Computed values

Ge_Ga in Ag-Cu-Ga compound AgCuGa (space group P-6m2) (1 in 12) was studied in r2SCAN, where its substitution energy E_sub equals 0.55 eV.

Rh_Co in scandium manganese cobalt carbide (ScMnCo2C) (space group P2/m) (1 in 12) was studied in PBEsol, where its substitution energy E_sub equals -0.17 eV.

W substituting for V in Sc2VNi9 (space group P4/mmm) (1 in 4) was studied in r2SCAN, where its substitution energy E_sub equals 0.49 eV.

Se_Te in Ga4SnSb2Te (space group I-42m) (1 in 4) was studied in MACE-MPA-0 (machine-learned potential), where its substitution energy E_sub equals -0.17 eV.

Bi_Pb (7-fold site) in lead zirconium titanium oxide (Pb3Zr2TiO9) (space group Cm) (1 in 9) was studied in SCAN+rVV10 (remark: doubtful: it includes the strain energy of another functional's geometry), where its substitution energy E_sub equals 2.12 eV.

Within PET-OMat-S (machine-learned potential), a vanadium-for-Hf substitution (next to 2 S and 4 Se) in a sheet of Hf2Zr3S7Se3 (1 in 4) is found to have a substitution energy E_sub of 2.58 eV.

Zn substituting for Ag (site 2 of 4) in AgVO3 (space group P1) (1 in 8) was studied in GAM (remark: doubtful: it includes the strain energy of another functional's geometry), where its substitution energy E_sub equals -0.51 eV.

Within PBEsol, Fe_Cu (site 3 of 3) in Ti-Cu-Al compound Ti3Cu4Al (space group Pmm2) (1 in 16) is found to have a substitution energy E_sub of 0.27 eV.

Within MACE-MPA-0 (machine-learned potential), B substituting for C in Si5C (space group P2/m) (1 in 4) is found to have a substitution energy E_sub of -1.18 eV.

Si_Al (next to 5 Al, 2 Rh and 2 Ti) in Ti-Rh-Cu-Al compound Ti2RhCuAl8 (space group P4/mmm) (1 in 16) was studied in BLYP (remark: doubtful: it includes the strain energy of another functional's geometry), where its substitution energy E_sub equals 0.20 eV.

Ti_W in barium tungsten oxide (BaW4O12) (space group Im-3m) (1 in 8) was studied in PBEsol (remark: doubtful), where its substitution energy E_sub equals -1.58 eV.

Pt_Ir in copper iridium sulfide (CuIrS2) (space group P21/m) (1 in 8) was studied in TM (remark: doubtful: it includes the strain energy of another functional's geometry), where its substitution energy E_sub equals 0.56 eV.

Zn_Al (site 1 of 3) in Pt-Cu-Al compound PtCuAl6 (space group Pmmm) (1 in 24) was studied in optB88-vdW (remark: doubtful: it includes the strain energy of another functional's geometry), where its substitution energy E_sub equals 0.33 eV.

Within HSE06, P substituting for C (4-fold site) in SnSi7C2Ge6 (space group Cm) (1 in 6) is found to have a substitution energy E_sub of -1.38 eV.

Within LDA, Al substituting for Zn (site 3 of 3) in Ca2Zn4Ga3Si (space group P-4m2) (1 in 12) (remark: doubtful: it includes the strain energy of another functional's geometry) is found to have a substitution energy E_sub of -0.01 eV.

Within HSE06, As_P in Cu3PS4 (space group I-42m) (1 in 4) (remark: doubtful: it includes the strain energy of another functional's geometry) is found to have a substitution energy E_sub of 0.83 eV.